Computed values

Task: estimate the HSE06 result for interstitial Cl in a stack of orthorhombic Hf0.5Zr0.5O2 between TiN(111) electrodes with 5.6 more O per nm² (1.5 Å from the electrode's outer plane at interface 1, 6.3×10¹³ per cm²) (remark: one site in one model; the defect moves or rebonds away from this site; run without spin; only its sign was checked against measurements).
Answer: shift in electron barrier height (positive if the EWF increases) -0.15 eV

Q: What does r2SCAN molecular dynamics give for one impact of a neutral 35 eV Ar atom on free sheet of graphene (incident along the normal, aimed at a point 0.1 Å from the middle of the widest gap between the top atoms, on a line that passes 1.32 Å from C at the top and 1.36 Å from C at the top, slab at 0 K, depths below the host's highest atom, negative above it) (remark: one trajectory, not a mean)?
A: The E$_{kin}$ of the slab at 1 fs is 0.00 eV, the E$_{kin}$ of the slab at 6 fs is 0.00 eV, the E$_{kin}$ of the slab at 11.1 fs is 0.08 eV, the E$_{kin}$ of the slab at 16.8 fs is 1.86 eV, the E$_{kin}$ of the slab at 19.7 fs is 4.49 eV and the E$_{kin}$ of the slab at 31.8 fs is 16.77 eV.

Q: What does HSE06 ΔSCF on r2SCAN+rVV10 geometries give for an N atom (in C3H8N; bonded to 2 C, and to Si of the surface) of the adsorbed product of the step Si-H* + Hf(NEtMe)4 → Si-NEtMe* + HfH(NEtMe)3 on Si(100)-(2×1), with one H on each dimer atom (coverage 0.85 per nm²) (remark: the product may have lower forms)?
A: The N 1s core ionization energy (relative to the vacuum level of the surface with no adsorbate, calibrated using one experimental peak) is 402.68 eV.

Q: What does HSE06+D3(BJ) give for an interstitial H atom close to the interface of amorphous HfO$_{2}$ with single-layer MoS$_{2}$ (0.3 Å into the monolayer MoS2 from interface 1, bonded to 1 O at charge +1, bonded to 1 Hf at charge -1) (remark: one site in one model; this method missed its lab check)?
A: The Fermi contact coupling of 95Mo at the atom carrying the most spin, charge state 0 is 41.2 MHz.

Q: What does CCSD(T)//PBE0-D3(BJ) give for the gas-phase reaction ZrCl3(OCH2CF3) → ZrCl3 + OCH2CF3 (remark: not checked against measurements)?
A: The DH_298 (bond dissociation enthalpy) is 491.5 kJ/mol.

Q: What does ωB97M-V//ωB97X-D3(BJ) give for the gas-phase dissociation HfCl4(NMe3) → HfCl3(NMe3) + Cl (remark: not checked against measurements)?
A: The bond dissociation energy D_0 is 5.13 eV.

Q: What does scalar-relativistic Hartree-Fock give for the V–Zr pair (neutral atoms, isolated) (lowest electronic state found, relative to the separate atoms) (remark: not checked against measurements)?
A: The energy relative to the separated atoms at R = 0.25 Å is 9571.1 eV, the energy relative to the separated atoms at R = 0.3 Å is 6355.7 eV, the energy relative to the separated atoms at R = 0.35 Å is 4286.2 eV, the energy relative to the separated atoms at R = 0.4 Å is 2955.8 eV, the energy relative to the separated atoms at R = 0.45 Å is 2121.2 eV and the energy relative to the separated atoms at R = 0.5 Å is 1562.6 eV.

Task: estimate the PBEsol result for Bi on Ge's site in zinc-blende GeSi (F-43m) (ordered model, charge +1).
Answer: Bi self-force constant (same in all directions) 11.0 eV/Å²

Q: What does HSE06 give for Lu$_{5}$Ge$_{3}$ (P6$_{3}$/mcm) (r2SCAN structure)?
A: The mean Fermi velocity v$_{F}$ is 3.64 ×10⁵ m/s.

Q: What does detailed balance with unit sticking on rev-vdW-DF2 give for the Ir(C$_{2}$H$_{4}$)$_{2}$(acac) surface species on the (111) facet of Ir (acac: acetylacetonate) (remark: this method missed its lab check on binding energies)?
A: The log10 k$_{des}$ (s⁻¹) at 200 °C is -6.1, the log10 k$_{des}$ (s⁻¹) at 300 °C is -1.5 and the log10 k$_{des}$ (s⁻¹) at 400 °C is 1.6.

Task: estimate the HSE06 result for an O vacancy (charge +1; the missing O was bonded to 1 In, 1 Ga and 2 Zn; nearest metals Zn at 2.2 Å, Ga at 2.3 Å, In at 2.5 Å, Zn at 2.7 Å and Zn at 2.9 Å) in amorphous In-Ga-Zn oxide (In:Ga:Zn = 1:1:2) (remark: not checked against measurements; a learned potential made the glass).
Answer: E(q) − [E(q+1) + E(q−1)]/2 (positive means charge state q is never stable) 0.42 eV

Q: What does PBEsol on r2SCAN geometries give for Ru dissolved in hafnium diboride (HfB$_{2}$) (P6/mmm) (rich limits set by the pure elements or spontaneous vacancies, ignoring other compounds) (remark: not checked against measurements; may not be converged with the cell's size; this route is in doubt)?
A: The activation energy for interstitial diffusion at equilibrium under Hf-rich conditions, referenced to the most stable site is 7.62 eV and the activation energy for interstitial diffusion at equilibrium under B-rich conditions, referenced to the most stable site is 10.85 eV.